Simulation summary

formula & space group & case & theory & result \\
\hline
Ru3CuGa4 & R-3m & at 4 GPa & r2SCAN meta-GGA & density of states within about 0.2 eV of the Fermi energy 0.246 states/eV per atom \\
In5AuSc & P4/mmm & - & DFT (PBEsol) & density of states within about 0.2 eV of the Fermi energy 0.426 states/eV per atom \\
AlMoO2 & R-3m & external pressure of 12 GPa & r2SCAN meta-GGA & density of states within about 0.2 eV of the Fermi energy 0.236 states/eV per atom; mean magnitude of the group velocity on the Fermi surface 6.991 10⁵ m/s \\
RhAgIr6 & P4/mmm & - & DFT (PBEsol) & density of states within about 0.2 eV of the Fermi energy 1.242 states/eV per atom; modulus of rigidity (Hill average) 162.8 GPa; isotropic Young's modulus in the Voigt–Reuss–Hill (VRH) scheme 419.2 GPa; elastic tensor component C11 512.1 GPa; elastic tensor component C12 235.6 GPa; elastic tensor component C13 244.0 GPa \\
Sc2Sb & P4/nmm & - & HSE03 & density of states within about 0.2 eV of the Fermi energy 0.660 states/eV per atom \\
Lu3O & P6_3/mcm & (10-10) plane strained biaxially by +1.6%, remaining dimensions unchanged & HSE06 hybrid DFT & density of states within about 0.2 eV of the Fermi energy 0.637 states/eV per atom; E_strain 5.869 meV atom⁻¹; mean in-plane stress σ∥ (positive = tensile) 2.582 GPa \\
CaHgGa6 & P4/mmm & at 5 GPa & BEEF-vdW & density of states within about 0.2 eV of the Fermi energy 0.285 states/eV per atom \\
Co4Ga3Ge & R-3m & - & HSE06 hybrid DFT & density of states within about 0.2 eV of the Fermi energy 0.293 states/eV per atom; spin polarization near the Fermi level -10.15 %; maximum local spin moment 1.048 μB \\